compound; symmetry; system; theory; remark; result
Ca2IrCuN; P4/mmm; Ru substituting for Ir, 1 in 6; DFT-HSE06; -; density of states N(E) averaged over approximately EF ± 0.4 eV 0.319 states/eV per atom
V₂Ti₂O₇; C2/m, monoclinic; Al-for-Ti substitution (Al_Ti), substituted fraction x = 1/6; DFT-PBEsol; -; "density of states N(E) averaged over approximately EF ± 0.4 eV 0.443 states/eV per atom; spin polarization around the Fermi energy 96.60 %; total magnetization of the cell 11 Bohr magnetons; largest local magnetic moment (spin contribution) 1.478 Bohr magnetons"
BaAg₂InSe₄; I4̄2m, tetragonal; neutral Ba monovacancy (V_Ba), 32-site supercell; DFT-PBEsol; doubtful: the average over energy may be far from the value at the Fermi level itself, and can even change the other way; density of states N(E) averaged over approximately EF ± 0.4 eV 0.360 states/eV per atom
ZrIr₂Zn; Fm3̄m, cubic; neutral Ir monovacancy (V_Ir), 32-site supercell; DFT-HSE06; -; density of states N(E) averaged over approximately EF ± 0.4 eV 0.204 states/eV per atom
parkerite-type Rh₃Bi₂Se₂; -; P-for-Se substitution (P_Se), substituted fraction x = 1/8; DFT-PBEsol; -; density of states N(E) averaged over approximately EF ± 0.4 eV 0.493 states/eV per atom
Ac₂VAlO₆; Fm3̄m, cubic; -; r2SCAN+rVV10; doubtful: the run may have ended in a false, metastable or unconverged electronic or spin state; "density of states N(E) averaged over approximately EF ± 0.4 eV 0.346 states/eV per atom; spin polarization around the Fermi energy 100 %"
A15 Ta3Au; Pm-3n; V substituting for Au, 25% V; WC; -; density of states N(E) averaged over approximately EF ± 0.4 eV 0.814 states/eV per atom
Zr₆CoIn₂; P6̄2m, hexagonal; Mg-for-In substitution (Mg_In), 16.7% Mg doping; rev-vdW-DF2; -; density of states N(E) averaged over approximately EF ± 0.4 eV 1.179 states/eV per atom
TaW₃S₇Te; P1, triclinic; Br-for-S substitution (Br_S) (site 3 of 7), substituted fraction x = 1/14; HSE06+D3(BJ); -; density of states N(E) averaged over approximately EF ± 0.4 eV 0.150 states/eV per atom
La₂Ni₄GeP₃; P4̄m2, tetragonal; -; optB88-vdW; -; density of states N(E) averaged over approximately EF ± 0.4 eV 0.554 states/eV per atom
Pd₅Au₂Ag; Pbam, orthorhombic; neutral Ag-on-Au antisite (Ag_Au), 32-site supercell; DFT-r2SCAN; -; density of states N(E) averaged over approximately EF ± 0.4 eV 0.965 states/eV per atom
L12 CrPt₃; Pm3̄m, cubic; Nb-for-Pt substitution (Nb_Pt), substituted fraction x = 1/24; DFT-HSE06; -; "density of states N(E) averaged over approximately EF ± 0.4 eV 0.536 states/eV per atom; spin polarization around the Fermi energy 22.01 %; total magnetization of the cell 29.13 Bohr magnetons; largest local magnetic moment (spin contribution) 3.409 Bohr magnetons"
molybdenum phosphide (MoP); P3m1, trigonal; Al-for-Mo substitution (Al_Mo), substituted fraction x = 1/18; DFT-r2SCAN; -; density of states N(E) averaged over approximately EF ± 0.4 eV 0.381 states/eV per atom
La₃Y₃P₂As₄; C2, monoclinic; -; DFT-r2SCAN; -; "density of states N(E) averaged over approximately EF ± 0.4 eV 0.084 states/eV per atom; alloy formation enthalpy from the Immm parent compounds La₃PAs₂ and Y₃PAs₂ 24.66 meV per atom"
Ca₄Mg₂Co₃Rh; C2, monoclinic; -; DFT-PBEsol; -; "density of states N(E) averaged over approximately EF ± 0.4 eV 0.870 states/eV per atom; spin polarization around the Fermi energy -42.03 %; Voigt–Reuss–Hill shear modulus 24.06 GPa; Hill-averaged Young's modulus 63.49 GPa; maximum zone-centre phonon frequency ω_max of the modelled cell 296.0 cm-1; largest local magnetic moment (spin contribution) 1.123 Bohr magnetons"
TiTaCo₂Al₄; Pmm2, orthorhombic; -; DFT-PBEsol; -; density of states N(E) averaged over approximately EF ± 0.4 eV 0.537 states/eV per atom
HfSb2; P4/nmm; neutral Hf vacancy, 24-atom cell; DFT-PBEsol; -; density of states N(E) averaged over approximately EF ± 0.4 eV 0.444 states/eV per atom
layered perovskite Sr2RuO4; I4/mmm; Sc substituting for Ru, 1 in 5; DFT-r2SCAN; -; density of states N(E) averaged over approximately EF ± 0.4 eV 0.418 states/eV per atom
Ti₄Co; I4/m, tetragonal; -; HSEsol; -; density of states N(E) averaged over approximately EF ± 0.4 eV 0.817 states/eV per atom
FeCo3Al2; P4/mmm; Ir substituting for Co (8-fold site), 1 in 12; DFT-PBEsol; doubtful: the average over energy may be far from the value at the Fermi level itself, and can even change the other way; "density of states N(E) averaged over approximately EF ± 0.4 eV 0.466 states/eV per atom; spin polarization around the Fermi energy -11.60 %"
TaSiC₂; P4̄m2, tetragonal; neutral C monovacancy (V_C) (next to 2 Si and 2 Ta), 32-site supercell; DFT-PBEsol; -; density of states N(E) averaged over approximately EF ± 0.4 eV 0.333 states/eV per atom
Pd4Ag5Sn3; P3m1; -; HSE12; -; density of states N(E) averaged over approximately EF ± 0.4 eV 0.267 states/eV per atom
Pd5Si; Cmcm; Al substituting for Si, 1 in 6; DFT-HSE06; -; density of states N(E) averaged over approximately EF ± 0.4 eV 0.445 states/eV per atom
Sc₄Ru₂NiGa; R3̄m, rhombohedral; neutral Sc-on-Ni antisite (Sc_Ni), 32-site supercell; WC; -; density of states N(E) averaged over approximately EF ± 0.4 eV 0.668 states/eV per atom
MgZr₂Ir₃; P4/mmm, tetragonal; -; DFT (LDA); -; density of states N(E) averaged over approximately EF ± 0.4 eV 0.529 states/eV per atom
Ba₃LiZn₂Cd₃Ga₆; C2, monoclinic; -; DFT-r2SCAN; -; "density of states N(E) averaged over approximately EF ± 0.4 eV 0.465 states/eV per atom; alloy formation enthalpy from the Imm2 parent compounds BaZnCdGa₂ and BaLiCdGa₂ -0.262 meV per atom"
CoIn₅(100) slab; I4/mcm, tetragonal; 10.4 Å thick film; DFT-HSE06; -; density of states N(E) averaged over approximately EF ± 0.4 eV 0.432 states/eV per atom
TiPd₂; I4/mmm, tetragonal; Hf-for-Ti substitution (Hf_Ti), substituted fraction x = 1/9; DFT-r2SCAN; -; density of states N(E) averaged over approximately EF ± 0.4 eV 0.593 states/eV per atom
Ca₆YSe₈; Fm3̄m, cubic; -; r2SCAN+D3(BJ)-ATM; -; density of states N(E) averaged over approximately EF ± 0.4 eV 0.392 states/eV per atom
Hf₂Nb₂WC₅; R3m, rhombohedral; neutral Nb monovacancy (V_Nb) (site 1 of 2), 40-site supercell; DFT-PBEsol; -; density of states N(E) averaged over approximately EF ± 0.4 eV 0.234 states/eV per atom
MnAu₅In; P4/mmm, tetragonal; -; DFT-HSE06; -; "density of states N(E) averaged over approximately EF ± 0.4 eV 0.306 states/eV per atom; spin polarization around the Fermi energy -7.54 %; largest local magnetic moment (spin contribution) 4.600 Bohr magnetons"
Zr5Te6; P-3m1; S substituting for Te (site 3 of 3), 1 in 18; DFT-HSE06; -; density of states N(E) averaged over approximately EF ± 0.4 eV 0.390 states/eV per atom